Task: estimate the r2SCAN+D3(BJ) result for Ga at the Ti position in tetragonal zinc orthotitanate (site fraction 1/4) (remark: doubtful: the moment doesn't fit the electron count, so bands are partly filled on this k-mesh).
Answer: net spin moment of the cell 0.556 μB and largest spin moment on one atom 0.129 μB